DFT results

| formula | space group | case | theory | remark | result |
|---|---|---|---|---|---|
| black orthorhombic caesium lead iodide | - | +0.5% biaxial strain in the (001) plane | r2SCAN | - | E_strain 0.161 meV/atom; mean in-plane stress σ∥ (positive = tensile) 0.108 GPa |
| tetragonal Sc₃ZrCu₂ | P4/mmm, No. 123 | -1.2% biaxial strain in the (001) plane | PET-OMat-S (machine-learned potential) | - | E_strain 1.731 meV/atom; mean in-plane stress σ∥ (positive = tensile) -1.218 GPa |
| Cd2SSe | P-4m2 | +1.5% biaxial strain in the (110) plane | r2SCAN | - | E_strain 1.423 meV/atom; mean in-plane stress σ∥ (positive = tensile) 0.629 GPa |
| orthorhombic tellurium(IV) oxide | Fdd2, No. 43 | +1.5% shear strain between [100] and [010] | PBEsol | doubtful: it relaxed to a cell whose proportions differ from the given one's by over 8% | E_strain 1.092 meV/atom; σ_shear 1.511 GPa |
| Rh2O3(II)-type indium sesquioxide | - | -1.5% uniaxial strain along [010] | CHGNet 0.3.0 (machine-learned potential) | - | E_strain 1.240 meV/atom; applied uniaxial stress (σ > 0 for tension) -1.987 GPa |
| trigonal InAl₂NAs₂ | P3m1, No. 156 | -1.5% biaxial strain in the (0001) plane | vdW-DF3-opt2 | - | E_strain 5.112 meV/atom; mean in-plane stress σ∥ (positive = tensile) -2.637 GPa |
| monoclinic Ge₂BiSbSe₅ | Cm, No. 8 | +0.5% uniaxial strain along [100] | PBEsol | - | E_strain 0.123 meV/atom; applied uniaxial stress (σ > 0 for tension) 0.306 GPa |
| CdHg3O4 | Pm | +2% biaxial strain in the (010) plane, other dimensions held | BEEF-vdW | - | E_strain 4.836 meV/atom; mean in-plane stress σ∥ (positive = tensile) 2.306 GPa |
| rhombohedral ordered AlP₀.₅Sb₀.₅ | R3m, No. 160 | -4.5% biaxial strain in the (10-10) plane, other dimensions held | PET-OMAD-S+D3(BJ) (machine-learned potential) | - | E_strain 51.81 meV/atom; mean in-plane stress σ∥ (positive = tensile) -8.430 GPa |
| monoclinic TaCoRh | C2/m, No. 12 | -1% biaxial strain in the (001) plane | PET-OMat-S (machine-learned potential) | - | E_strain 3.735 meV/atom; mean in-plane stress σ∥ (positive = tensile) -4.257 GPa |
| trigonal MgZn₅S₄Se₂ | P3m1, No. 156 | +2% biaxial strain in the (0001) plane | PBEsol | - | E_strain 6.778 meV/atom; mean in-plane stress σ∥ (positive = tensile) 2.548 GPa |
| rhombohedral ordered Cd₀.₅Zn₀.₅Se₀.₅Te₀.₅ | R3m, No. 160 | +0.8% biaxial strain in the (10-10) plane | PBEsol | - | E_strain 0.746 meV/atom; mean in-plane stress σ∥ (positive = tensile) 0.657 GPa |